First-principles data

Calculations on electron transport in Ba2GaPSn in P2_1/m with HSE06 + SOC yield a Seebeck coefficient S at T = 300 K and doping concentration 1e+18 cm⁻³ of -483 μV K⁻¹, a Seebeck coefficient S at T = 300 K and doping concentration 1e+19 cm⁻³ of -341 μV K⁻¹, a Seebeck coefficient S at T = 300 K and doping concentration 1e+20 cm⁻³ of -155 μV K⁻¹ and a Seebeck coefficient S at T = 300 K and doping concentration 1e+21 cm⁻³ of -34 μV K⁻¹.